{"formula": "YCe3Cs4Se8", "sg": "R-3m", "xc": "r2SCAN+rVV10", "per-atom electron population of the occupied Se(4p) states": 4.8, "band center ε_4p − E_VBM of occupied Se states [eV]": -2.66}
{"formula": "BiHfSc", "sg": "I4/mmm", "xc": "r2SCAN", "per-atom electron population of the occupied Bi(6p) states": 3.8, "centroid of the occupied Bi 6p PDOS (EF = 0) [eV]": -3.47}
{"formula": "FeZnRb4Cs2O5", "sg": "Cm", "xc": "r2SCAN+U", "per-atom electron population of the occupied Cs(5p) states": 5.9, "band center ε_5p − E_VBM of occupied Cs states [eV]": -9.17, "per-atom electron population of the occupied Rb(4p) states": 5.9, "band center ε_4p − E_VBM of occupied Rb states [eV]": -11.09, "per-atom electron population of the occupied Zn(3d) states": 9.9, "band center ε_3d − E_VBM of occupied Zn states [eV]": -5.61}
{"formula": "Bi4SnSr3", "sg": "Pmn21", "xc": "r2SCAN+rVV10", "per-atom electron population of the occupied Bi(6p) states": 3.9, "centroid of the occupied Bi 6p PDOS (EF = 0) [eV]": -2.01}
{"formula": "TaAmN3", "sg": "Pnma", "xc": "r2SCAN", "per-atom electron population of the occupied N(2p) states": 4.0, "centroid of the occupied N 2p PDOS (EF = 0) [eV]": -2.90}
{"formula": "Rb2MnAlSe4", "sg": "Fddd", "xc": "r2SCAN+rVV10", "per-atom electron population of the occupied Rb(4p) states": 6.0, "centroid of the occupied Rb 4p PDOS (EF = 0) [eV]": -10.94, "per-atom electron population of the occupied Mn(3d) states": 5.3, "centroid of the occupied Mn 3d PDOS (EF = 0) [eV]": -2.84, "per-atom electron population of the occupied Al(3p) states": 1.8, "per-atom electron population of the occupied Se(4p) states": 4.8}
{"formula": "HfSnSe4", "sg": "C2/m", "xc": "r2SCAN+rVV10", "per-atom electron population of the occupied Hf(5d) states": 2.5, "per-atom electron population of the occupied Sn(5s) states": 1.3, "centroid of the occupied Sn 5s PDOS (EF = 0) [eV]": -7.72, "per-atom electron population of the occupied Sn(5p) states": 2.0, "per-atom electron population of the occupied Se(4p) states": 4.5, "centroid of the occupied Se 4p PDOS (EF = 0) [eV]": -2.20}
{"formula": "NbPt5Al", "sg": "P4/mmm", "xc": "r2SCAN", "per-atom electron population of the occupied Nb(4d) states": 4.0, "centroid of the occupied Nb 4d PDOS (EF = 0) [eV]": -4.17, "per-atom electron population of the occupied Pt(5d) states": 9.0, "centroid of the occupied Pt 5d PDOS (EF = 0) [eV]": -4.13, "per-atom electron population of the occupied Al(3p) states": 2.3, "centroid of the occupied Al 3p PDOS (EF = 0) [eV]": -4.55}
{"formula": "Y4CTe2", "sg": "C2/m", "xc": "r2SCAN+rVV10", "per-atom electron population of the occupied Y(4d) states": 2.1, "per-atom electron population of the occupied C(2p) states": 3.3, "centroid of the occupied C 2p PDOS (EF = 0) [eV]": -2.14, "per-atom electron population of the occupied Te(5s) states": 1.6, "centroid of the occupied Te 5s PDOS (EF = 0) [eV]": -12.30, "per-atom electron population of the occupied Te(5p) states": 4.5}
{"formula": "GaSc2YO", "sg": "P4/mmm", "xc": "r2SCAN", "per-atom electron population of the occupied Ga(4p) states": 2.7, "centroid of the occupied Ga 4p PDOS (EF = 0) [eV]": -2.27, "per-atom electron population of the occupied O(2p) states": 4.9, "centroid of the occupied O 2p PDOS (EF = 0) [eV]": -7.11}
{"formula": "In5S5Br", "sg": "Pmn21", "xc": "r2SCAN", "per-atom electron population of the occupied In(5s) states": 1.2, "band center ε_5s − E_VBM of occupied In states [eV]": -4.80, "per-atom electron population of the occupied In(5p) states": 1.4, "per-atom electron population of the occupied S(3p) states": 4.6, "band center ε_3p − E_VBM of occupied S states [eV]": -2.90, "per-atom electron population of the occupied Br(4p) states": 5.3}
{"formula": "ScY2LaO", "sg": "P4/mmm", "xc": "r2SCAN", "per-atom electron population of the occupied La(5d) states": 2.5, "centroid of the occupied La 5d PDOS (EF = 0) [eV]": -1.09, "per-atom electron population of the occupied La(4f) states": 0.1, "centroid of the occupied La 4f PDOS (EF = 0) [eV]": -1.33, "per-atom electron population of the occupied Y(4d) states": 1.9, "centroid of the occupied Y 4d PDOS (EF = 0) [eV]": -1.35}